DFT results

## V₂Pt₂S₆TeSe (space group Cm, No. 8), in the Nb₂Pt₂S₆TeSe lattice
GGA-PBEsol results
mean nearest-neighbour distance: 2.374 Å
mean distance d_avg of the 5 nearest atoms from the V site: 2.372 Å

## In₅Al₃N₄As₄ (space group R3m, No. 160), in the Ga₅Al₃N₄As₄ lattice
r²SCAN results
mean nearest-neighbour distance: 2.159 Å
mean distance d_avg of the 4 nearest atoms from the In site: 2.243 Å

## TiNiSi₄ (space group F222, No. 22), in the TiNiGe₄ lattice
r²SCAN results
mean nearest-neighbour distance: 2.507 Å
mean first-shell distance at the Si site: 2.843 Å

## Ni₃Zn₂Sn (space group P-3m1, No. 164), strained +1.2% in shear between [11-20] and [0001]
r²SCAN results
mean nearest-neighbour distance: 2.481 Å
d_min(Sn–first shell): 2.561 Å
longest center-to-vertex distance in the Sn coordination polyhedron: 2.577 Å